DFT results

When Ba2TiRuO6 (No. 225) (+4.5% [110]/[001] shear strain) is calculated with PBE, the N(E) within ~0.2 eV of E_F is 0.246 states/eV per atom, the spin polarization near the Fermi level is -85.04 %, the highest spin moment of any atom is 1.346 μ_B, the strain energy is 8.200 meV per atom and the tangential stress is 4.464 GPa.

When L12 PtNi3 (Pm-3m) is calculated with PBE, the N(E) within ~0.2 eV of E_F is 1.635 states/eV per atom, the average Fermi velocity is 2.508 10⁵ m/s, the spin polarization near the Fermi level is -67.39 %, the Hill-averaged shear modulus G_H is 90.83 GPa, the polycrystalline Young's modulus (Hill) is 237.3 GPa and the stiffness matrix element C11 is 282.4 GPa.

When Sn2GeC7 (No. 44) is calculated with TPSS, the N(E) within ~0.2 eV of E_F is 0.132 states/eV per atom.

When Ge3C (No. 10) is calculated with r2SCAN, the N(E) within ~0.2 eV of E_F is 0.134 states/eV per atom.

When SbTaS4 (No. 8) is calculated with PBE+D3(BJ), the N(E) within ~0.2 eV of E_F is 0.218 states/eV per atom.

When CaV2As2 (No. 164) (+1.5% equibiaxial strain in (0001)) is calculated with PBEsol+SOC, the N(E) within ~0.2 eV of E_F is 0.512 states/eV per atom.

We ran r2SCAN on Sb2GaP3 (No. 44) (at the lattice parameters of In2GaP3) and found that its N(E) within ~0.2 eV of E_F is 0.464 states/eV per atom.

When MnFe4Co3 (No. 35) (-1.5% equibiaxial strain in (001)) is calculated with PBE, the N(E) within ~0.2 eV of E_F is 1.037 states/eV per atom, the spin polarization near the Fermi level is -11.81 %, the highest spin moment of any atom is 2.547 μ_B and the average in-plane stress (σ_xx + σ_yy)/2 (tensile > 0) is -5.810 GPa.

When AlAg (No. 166) (at the lattice parameters of AlCu) is calculated with PBEsol, the N(E) within ~0.2 eV of E_F is 0.304 states/eV per atom, the average Fermi velocity is 8.467 10⁵ m/s, the direction-averaged Drude plasma frequency is 7.632 eV, the basal-plane Drude plasma energy ħω_p is 7.915 eV, the ħω_p,c is 7.032 eV and the direction-averaged ρλ is 8.681 10⁻¹⁶ Ω m².

We ran PBE+D2 on TiMoH (No. 8) (-2.4% equibiaxial strain in (100)) and found that its N(E) within ~0.2 eV of E_F is 0.729 states/eV per atom and its average Fermi velocity is 3.482 10⁵ m/s.

When FeMn2CGa (P4/mmm) is calculated with TPSS, the N(E) within ~0.2 eV of E_F is 0.886 states/eV per atom, the spin polarization near the Fermi level is -21.62 % and the highest spin moment of any atom is 1.842 μ_B.

We ran PBEsol on Sn2AlBiO6 (No. 225) and found that its N(E) within ~0.2 eV of E_F is 0.034 states/eV per atom.

When CuSbSe2 (No. 166) is calculated with PBEsol+SOC, the N(E) within ~0.2 eV of E_F is 0.247 states/eV per atom and the average Fermi velocity is 6.374 10⁵ m/s.

When TaWS2Se2 (No. 156) (-4.5% (0001) biaxial strain, out-of-plane dimension fixed) is calculated with rSCAN, the N(E) within ~0.2 eV of E_F is 0.462 states/eV per atom.

When ScNbMo2Fe2 (No. 44) (under uniaxial strain of -0.5% in the [010] direction) is calculated with PW91, the N(E) within ~0.2 eV of E_F is 1.121 states/eV per atom, the strain energy is 0.307 meV per atom and the axial stress under uniaxial loading (tensile positive) is -1.134 GPa.

When Zr4ZnGeC2 (No. 187) is calculated with PBE, the N(E) within ~0.2 eV of E_F is 0.564 states/eV per atom.

When HfN (No. 194) (at a pressure of 5 GPa) is calculated with LAK, the N(E) within ~0.2 eV of E_F is 0.242 states/eV per atom.

We ran PBEsol on VOTe (Cmmm) (on the lattice of VOSe) and found that its N(E) within ~0.2 eV of E_F is 0.460 states/eV per atom, its spin polarization near the Fermi level is 34.81 % and its highest spin moment of any atom is 1.251 μ_B.

When HfZrN2 (P4/mmm) (-1.5% uniaxial strain along [110], other dimensions held) is calculated with LDA, the N(E) within ~0.2 eV of E_F is 0.313 states/eV per atom and the average Fermi velocity is 9.963 10⁵ m/s.

When Mn2NiSSe2 (No. 156) is calculated with PBEsol, the N(E) within ~0.2 eV of E_F is 0.443 states/eV per atom, the spin polarization near the Fermi level is 28.40 % and the highest spin moment of any atom is 3.712 μ_B.

When Sr2Cu2SiGe (No. 25) is calculated with PBEsol, the N(E) within ~0.2 eV of E_F is 0.584 states/eV per atom.

When WCoNi2 (No. 216) is calculated with PBEsol, the N(E) within ~0.2 eV of E_F is 1.130 states/eV per atom and the average Fermi velocity is 2.005 10⁵ m/s.

We ran PBEsol on Ti3PtSi4 (No. 6) (+3% equibiaxial strain in (001)) and found that its N(E) within ~0.2 eV of E_F is 0.713 states/eV per atom, its strain energy is 14.00 meV per atom and its average in-plane stress (σ_xx + σ_yy)/2 (tensile > 0) is 4.795 GPa.

We ran BLYP on TiRuNbN3 (No. 156) and found that its N(E) within ~0.2 eV of E_F is 0.353 states/eV per atom.